Crystal	Symmetry	Case	expt.	Theory	Calculated E_gap [eV]
PdAuIn2	P-3m1	(0001)-plane biaxial strain: -3%	-	HSE06	0.0
Au2PdCuIn2	C2	-	-	PBEsol	0.0
Ir3Ru	P4/mmm	-	-	HSE06	0.0
Na8SeO3	Pm-3m	-	-	HSE06@PBE	2.9
BaCu2HfS4	I222	under uniaxial strain of +2.4% in the [100] direction	-	HSE06	2.3
AlN	F-43m	-	band gap = 5.4 eV (zincblende, 0 K)	M08-SO	7.2
Cs3NaSe	Pm-3m	-	-	HSE06	0.6
Ru2RhNiAl4	Pmm2	under uniaxial strain of -2% in the [100] direction	-	HSE06	0.0
Ta4C3Si	Pmm2	fixed Mo4C3Si cell	-	HISS+SOC	0.0
LaAuO	P4/nmm	-	-	HSE06	0.4
FrFeF6	R-3m	-	-	B3LYP	4.2
Si5CGe4	I-4m2	12 GPa	-	HSE12s	0.0
CuHg2BS4	I-4	-	-	PBEsol	0.3
ZnSiN2	R3m	2.5 GPa	-	PBEsol+U	1.2
SnTeS4	P2/m	-	-	rVV10	0.6
CdThBr6	C2/m	-	-	optB86b-vdW	2.8